Simulation summary

zinc-blende CdSe (space group F-43m) (+3% biaxial strain in the (111) plane, other dimensions held) was studied in HSE06, where its computed minimum direct band gap equals 1.282 eV. When unstrained CdSe (zincblende, F-43m) is measured, the band gap is 1.7 eV (300 K).
Within HISS, ordered Al0.6Ga0.4Sb0.4As0.6 (space group Cm, No. 8) (under biaxial strain of +1% in the (001) plane, other dimensions fixed) is found to have a computed minimum direct band gap of 1.940 eV, an E_strained − E_unstrained of 2.614 meV atom⁻¹ and a mean in-plane stress σ_∥ (positive = tensile) of 1.646 GPa.
Within HSE06, InAl3Ga3P4Sb3 (space group Cm) (+3% biaxial strain in the (001) plane) is found to have a computed minimum direct band gap of 1.026 eV, an E_strained − E_unstrained of 16.82 meV atom⁻¹ and a mean in-plane stress σ_∥ (positive = tensile) of 3.551 GPa.
Within HSE06, ZnAlPS (space group R3m) is found to have a computed minimum direct band gap of 3.123 eV.
cesium indium selenide (CsInSe2) (space group I-4m2, No. 119) was studied in HSE06, where its computed minimum direct band gap equals 2.029 eV.
Within optB86b-vdW+U, AlZn2PN4 (space group I-4, No. 82) is found to have a computed minimum direct band gap of 3.816 eV.
Within r2SCAN, strontium calcium lead telluride (Sr2CaPbTe4) (space group P2/m, No. 10) (uniaxially strained by +1.5% along [001], zero transverse strain) is found to have a computed minimum direct band gap of 2.510 eV.
Within HISS, ordered W0.75Mo0.25S0.75Se1.25 (space group P3m1, No. 156) (under biaxial strain of +2% in the (0001) plane, other dimensions fixed) is found to have a computed minimum direct band gap of 0.987 eV.
Sc2InN3 (space group I4/mmm) (at 10 GPa) was studied in optB88-vdW, where its computed minimum direct band gap equals 0.553 eV.
Within HSE06, zinc-blende AlP (space group F-43m) (-2.4% biaxial strain in the (111) plane) is found to have a computed minimum direct band gap of 4.218 eV. Experiment gives unstrained AlP (zincblende, F-43m) a smallest direct gap of 3.62 eV (298 K).
Within HSE06, AlBN2 (space group P3m1, No. 156) ((0001) plane strained biaxially by +0.5%) is found to have a computed minimum direct band gap of 6.472 eV.
Within HSE06, ordered Mg0.2Zn0.8Se0.4Te0.6 (space group I-4m2, No. 119) is found to have a computed minimum direct band gap of 2.087 eV.